compound  system  method  nuclear quadrupole coupling constant of ¹¹B [MHz]  nuclear quadrupole coupling asymmetry η  net spin within the atom's Voronoi cell [electrons]  net s-electron spin within the atom's projector augmented-wave sphere [electrons]  local p-channel spin population (PAW-sphere projection) [electrons]
h-BN  pair made of antisite boron on the nitrogen sublattice and antisite nitrogen on the boron sublattice (B_N–N_B), at the measured lattice, charge +1, spin 1/2, about Cs symmetry, nucleus: B with 2 N at 1.38 to 1.41 Å and 1 B at 1.69 Å, 2.41 Å from the atom with the most spin  DFT-HSE06  4.30  0.39  0.024  -0.001  0.005